Calculated properties

zinc-blende SiGe (space group F-43m), ε_biax = +3.6% in the (111) plane, all other strains zero / GFN1-xTB (tight binding) / strain energy E_s: 29.75 meV per atom / direction-averaged in-plane stress σ_ip (positive for tension): 5.053 GPa
InGa3P3Sb (space group P3m1), biaxial ε_∥ = +0.8%, (11-20) plane / DFT (LDA) / strain energy E_s: 1.255 meV per atom / direction-averaged in-plane stress σ_ip (positive for tension): 1.149 GPa
tetragonal perovskite BaTiO3, biaxial ε_∥ = -2.4%, (110) plane / rigid-ion Morse (force field) (remark: doubtful) / strain energy E_s: 16.89 meV per atom / direction-averaged in-plane stress σ_ip (positive for tension): -9.105 GPa
SrO2 (space group Cmcm), ε_biax = +2% in the (001) plane, all other strains zero / r2SCAN+D3(BJ) / strain energy E_s: 6.183 meV per atom / direction-averaged in-plane stress σ_ip (positive for tension): 2.713 GPa
CdI2-type SiS2 (space group P-3m1), +0.5% uniaxial strain along [11-20] / PET-OMat-S+D3(BJ) (machine-learned potential) / strain energy E_s: 0.223 meV per atom / uniaxial stress (tension positive): 0.811 GPa
gamma-H4NBr (space group P4/nmm), under uniaxial strain of +1.5% in the [100] direction, other dimensions fixed / rVV10 / strain energy E_s: 0.228 meV per atom / uniaxial stress (tension positive): 0.429 GPa
GeSi2C3 (space group Cm), biaxial ε_∥ = +2%, (001) plane / DFT-r2SCAN / strain energy E_s: 12.62 meV per atom / direction-averaged in-plane stress σ_ip (positive for tension): 8.746 GPa
SrC2-I, ε_biax = +2.4% in the (110) plane, all other strains zero / DFT-r2SCAN / strain energy E_s: 9.626 meV per atom / direction-averaged in-plane stress σ_ip (positive for tension): 3.208 GPa
CuBC4N4 (space group P-43m), biaxial ε_∥ = -2.4%, (001) plane / PET-MAD-S 1.6 (machine-learned potential) / strain energy E_s: 0.623 meV per atom / direction-averaged in-plane stress σ_ip (positive for tension): -0.286 GPa
brownmillerite-type Sr2In2O5, +1.6% [100] uniaxial strain / SG4 / strain energy E_s: 1.112 meV per atom / uniaxial stress (tension positive): 1.610 GPa
In2Ga3NAs4 (space group R3m), biaxial ε_∥ = +3%, (0001) plane / PET-OMat-S (machine-learned potential) / strain energy E_s: 15.98 meV per atom / direction-averaged in-plane stress σ_ip (positive for tension): 3.446 GPa
B8 BaO, -1.2% [1-100] uniaxial strain / WC / strain energy E_s: 0.716 meV per atom / uniaxial stress (tension positive): -0.938 GPa
orthorhombic MgSiN2, biaxial ε_∥ = +0.75%, (100) plane / DFT (LDA) / strain energy E_s: 1.127 meV per atom / direction-averaged in-plane stress σ_ip (positive for tension): 2.694 GPa
FeTaF6 (space group Fm-3m), +1% uniaxial strain along [001] / CHGNet 0.3.0 (machine-learned potential) / strain energy E_s: 0.398 meV per atom / uniaxial stress (tension positive): 0.863 GPa
In3BN3P (space group P3m1), ε_biax = +2% in the (11-20) plane, all other strains zero / DFT-PBEsol / strain energy E_s: 11.77 meV per atom / direction-averaged in-plane stress σ_ip (positive for tension): 6.156 GPa
Mg2Zn3S4Te (space group R3m), biaxial ε_∥ = +1.5%, (0001) plane / DFT-PBEsol / strain energy E_s: 3.484 meV per atom / direction-averaged in-plane stress σ_ip (positive for tension): 1.642 GPa
Cd2HfSnO6 (space group R3), biaxial ε_∥ = +3%, (0001) plane / DFT-r2SCAN / strain energy E_s: 23.36 meV per atom / direction-averaged in-plane stress σ_ip (positive for tension): 9.767 GPa
ThOsH6 (space group R-3m), ε_biax = +3% in the (10-10) plane, all other strains zero / DFT-PBEsol / strain energy E_s: 11.10 meV per atom / direction-averaged in-plane stress σ_ip (positive for tension): 6.690 GPa
GaAlTeS (space group P3m1), biaxial ε_∥ = -1.6%, (0001) plane / r2SCAN+D3(BJ) / strain energy E_s: 5.063 meV per atom / direction-averaged in-plane stress σ_ip (positive for tension): -1.967 GPa
HgTe (space group F-43m), -1.2% biaxial strain in the (001) plane / PET-MAD-S 1.6+D3(BJ) (machine-learned potential) / strain energy E_s: 0.664 meV per atom / direction-averaged in-plane stress σ_ip (positive for tension): -0.299 GPa
chalcopyrite LiInTe2, biaxial ε_∥ = +0.8%, (110) plane / PET-OMat-S (machine-learned potential) / strain energy E_s: 0.602 meV per atom / direction-averaged in-plane stress σ_ip (positive for tension): 0.329 GPa
Sn2Ge7Si3 (space group P3m1), +1.5% shear strain between [1-100] and [11-20] / DFT-PBEsol / strain energy E_s: 0.786 meV per atom / σ_shear: 0.685 GPa
Cd5SSeTe3 (space group R3m), +0.8% [0001] uniaxial strain / DFT (LDA) / strain energy E_s: 0.355 meV per atom / uniaxial stress (tension positive): 0.461 GPa
BaSi2 (space group P4332), +2.4% biaxial strain in the (001) plane / PET-OMat-S (machine-learned potential) / strain energy E_s: 6.599 meV per atom / direction-averaged in-plane stress σ_ip (positive for tension): 1.667 GPa